When a (001)-cut slab of Ti$_5$O$_2$ (about 8 Å thick, with Hf for the outermost Ti) is calculated with HISS, the density of states within about 0.2 eV of the Fermi level is 0.462 states/eV per atom.
We ran PBEsol+DMFT on MoReSe4 [Pmmn] and found that its largest lasting moment of a d shell in the paramagnet is 0.105 μB, its largest instantaneous moment of a d shell is 1.762 μB and its mass enhancement of the quasiparticles is 1.043.
When neutral antisite yttrium on the scandium sublattice ($\mathrm{Y_{Sc}}$) (site 2 of 2) in YSc$_3$Al$_2$N$_6$ [P2/m, No. 10] (24-atom cell) is calculated with MS1, the calculated widest gap near the Fermi level is 0.717 eV and the calculated gap between filled and empty levels is 0.717 eV.
We ran r2SCAN+rVV10 on Rh substituting for Mo in scheelite-type SrMoO4 [I41/a] (25% Rh) and found that its net spin moment of the cell is 1 μB and its largest spin moment on one atom is 0.382 μB.